{"compound": "host Hf-O bond close to the interface of an amorphous HfO₂ film on amorphous In₃GaZn₂O₈", "system": "1.7 Å into the amorphous HfO2 from interface 1, total charge 0, reaction: among the atoms of Hf-O + H2, a step that breaks Zn-O and H-H and forms In-H, Zn-O and O-H", "method": "HSE06", "remark": "one path at one site in one model; a more direct path may be much lower; not checked against measurements", "activation barrier in the forward direction [eV]": 0.38, "Ea,rev [eV]": 0.60}
{"compound": "Si DB backed by three O atoms near the Si(001)/SiO₂ interface", "system": "3.1 Å into the amorphous SiO2 from interface 1, total charge 0, reaction: Si• + H2 → Si-H + H", "method": "RPBE", "remark": "one path at one site in one model; an end point may not be fully relaxed; the same calculation in HSE06 missed its lab check", "activation barrier in the forward direction [eV]": 0.56}
{"compound": "host Al-O bond close to the interface of an amorphous Al₂O₃ film on amorphous InGaZn₄O₇", "system": "1.3 Å into the amorphous Al2O3 from interface 2, total charge 0, reaction: among the atoms of Al-O + HF, a step that breaks Ga-O, In-O, Zn-F, Zn-O, O-Al, O-H, Al-O and Al-O and forms In-O, Zn-O, O-Al, O-H, O-Al, Al-O, Al-F and Al-F", "method": "RPBE", "remark": "one path at one site in one model; a more direct path may be much lower; more than one step, with one saddle converged; not checked against measurements", "activation barrier in the forward direction [eV]": 1.53, "Ea,rev [eV]": 1.45}
{"compound": "a Ge dangling bond (backed by two Ge and one O) near the interface of Al2O3 on Ge(001)", "system": "0.9 Å into the Ge from interface 1, the upper (001) face of Ge against Al2O3, total charge +1, reaction: Ge-H + H on an anion → bare Ge + H2", "method": "HSE06", "remark": "one path at one site in one model; the bonds that change differ from those named; not checked against measurements", "activation barrier in the forward direction [eV]": 1.80}